First-principles data

Crystal, Symmetry, Case, Functional, Remark, Result
K2CaSnCl6, P21/c, -, r2SCAN+rVV10, -, E_f -2.13 eV per atom
Li2Ag8Pb5Mg5S20, C2, "neutral Ag vacancy, Ag-rich", r2SCAN+rVV10, -, formation energy 1.30 eV
Co6Sn2B, Fm-3m, -, r2SCAN, -, net magnetization 0.00 μ_B/atom
Ta3Co2Pd2, I4/mmm, -, r2SCAN, -, net magnetization 0.00 μ_B/atom
ZrSn2O6, Pbcn, -, r2SCAN, -, B0 189 GPa
Y4NiS3, P2/c, -, r2SCAN, -, density ρ 4.91 g/cc; signed distance to the hull of all other phases (positive above) 29 meV/atom; energy of cohesion 5.54 eV per atom; Fermi-level density of states 0.40 per eV per atom
KCa2La2BiFe2TiO12, P-1, -, r2SCAN, the magnetic order is undecided, maximum on-site magnetic moment 3.87 μB; magnetic polarization J 0.20 T; energy advantage of parallel spin alignment over the best alternative arrangement -162.8 meV per magnetic atom
Li2CuPSe4, I-4, -, r2SCAN, -, average volume per atom 22.1 Å³/atom
La2Os3Rh, P63/mmc, -, LDA, -, B0 194 GPa
BaAuC6, Immm, -, r2SCAN+rVV10, -, average volume per atom 15.4 Å³/atom
Li2MgGa4Se8, P-4, -, r2SCAN+rVV10, -, B0 41 GPa
MnTi7O16, P21/m, -, r2SCAN, -, density ρ 3.98 g/cc; signed distance to the hull of all other phases (positive above) 16 meV/atom; energy of cohesion 6.54 eV per atom